Simulation summary

With r²SCAN and r²SCAN+rVV10, we obtain for Mg3Se2S (Cc) a refractive index n for polarisation along θ = 78° from z, φ = 180° from x of 2.023, an index of refraction for b-polarized light of 2.024 and a refractive index n for polarisation along θ = 12° from z, φ = 0° from x of 2.024.